tetragonal AgHg2AlSe4 (space group I-42m, no. 121) by PBEsol (remark: without LO-TO splitting) -> maximum zone-center phonon frequency (no LO-TO splitting) 335 cm-1
cubic ScCu4In (space group F-43m, no. 216), +2.4% uniaxial strain along [001] by r2SCAN -> softest optical mode frequency at q = 0 (negative if unstable) 105.3 cm-1
Al3PSb2 (space group Imm2), +4.5% biaxial strain in the (001) plane, other dimensions held by HSE06 -> computed E_gap 1.46 eV
K4Pt2Se3S (space group C2) by PBEsol -> VRH shear modulus G 16.99 GPa, Hill-averaged Young's modulus 43.59 GPa, ω_max(Γ) of the simulation cell 308.9 cm-1, E_mix (ref. K2PtSe2 and K2PtS2, both Immm) 4.238 meV per atom, Poisson's ratio (Voigt–Reuss–Hill average) 0.283, vL (polycrystal) 3.267 km s⁻¹
tetragonal Zn2CdAl2 (space group I4/mmm, no. 139) by HISS -> volume per atom 18.3 Å³/atom
rhombohedral In6AlAs6Sb (space group R3m, no. 160), at 2 GPa by r2SCAN (remark: without LO-TO splitting) -> maximum zone-center phonon frequency (no LO-TO splitting) 366 cm-1
orthorhombic SrPb4Se2S3 (space group Immm, no. 71) by r2SCAN -> length of lattice vector a 4.302 angstrom, length of lattice vector b 6.070 angstrom, cell length c 21.50 angstrom, ρ 6.926 g/cc, nearest-neighbor distance averaged over all atoms 3.012 angstrom
tetragonal HgCd3Te4 (space group I-42m, no. 121) by r2SCAN (remark: without LO-TO splitting) -> maximum zone-center phonon frequency (no LO-TO splitting) 151 cm-1
orthorhombic WCuAl (space group Fmmm, no. 69) by LDA -> density of states within about 0.2 eV of the Fermi energy 0.442 states/eV per atom
monoclinic YAlO3 (space group P2_1/m, no. 11) by LDA -> elastic Debye temperature θD 541.8 K
Ti3InN (space group Pm-3m), +3% uniaxial strain along [001] by MACE-MPA-0 (machine-learned potential) (remark: without LO-TO splitting) -> maximum zone-center phonon frequency (no LO-TO splitting) 367 cm-1
triclinic Lu3CuO6 (space group P-1, no. 2), +3% uniaxial strain along [100], other dimensions held by HSE06 (remark: without LO-TO splitting) -> maximum zone-center phonon frequency (no LO-TO splitting) 637 cm-1
monoclinic La2Sn2S3OCl2 (space group Pm, no. 6) by PBEsol -> softest optical mode frequency at q = 0 (negative if unstable) 33.54 cm-1, mean electronic dielectric constant ε∞ 5.432, mean long-wavelength refractive index 2.331
orthorhombic Y2Au2In (space group Cmmm, no. 65) by PET-MAD-S 1.6 (machine-learned potential) -> volume per atom 23.7 Å³/atom
orthorhombic V2Co3Ni (space group Cmmm, no. 65), at 2.5 GPa by r2SCAN -> softest optical mode frequency at q = 0 (negative if unstable) 148.2 cm-1
HfCdZn4 (space group P4/mmm) by r2SCAN -> ρλ along the c-axis 19.23 10⁻¹⁶ Ω m²
orthorhombic Sr2HfO4 (space group Pbam, no. 55) by HSE06 -> computed Eg^dir 5.003 eV
trigonal LaRhPoO6 (space group P312, no. 149) by PBEsol -> softest optical mode frequency at q = 0 (negative if unstable) 100.4 cm-1
trigonal GeBi4Te7 (space group P-3m1, no. 164), -1.6% uniaxial strain along [11-20] by rVV10 -> ΔE vs. the undeformed cell 1.376 meV per atom, uniaxial tensile stress (negative in compression) -0.795 GPa
hexagonal VTe2 (space group P6_3mc, no. 186) by PBEsol+DMFT -> largest paramagnetic-state d-shell local moment at long times 1.272 μ_B, max. instantaneous d moment 2.242 μ_B, quasiparticle mass enhancement 2.353
tetragonal V2Ru3Zn (space group P4/mmm, no. 123), -2.4% uniaxial strain along [001] by r2SCAN -> length of lattice vector a 3.012 angstrom, cell length c 8.747 angstrom, ρ 9.845 g/cc, nearest-neighbor distance averaged over all atoms 2.540 angstrom, shortest Zn nearest-neighbour distance 2.624 angstrom, longest Zn bond length in the first coordination shell 3.012 angstrom
tetragonal InB2AlN4 (space group I-4, no. 82) by vdW-DF3-opt2 -> harmonic mean of the directional hole effective masses 1.232 mₑ
orthorhombic Sn3Ge2 (space group Imm2, no. 44), at 2 GPa by GFN1-xTB (tight binding) -> volume per atom 28.6 Å³/atom
monoclinic InGaSSe2 (space group Cc, no. 9), -1% biaxial strain in the (010) plane by PBEsol -> volume per atom 25.1 Å³/atom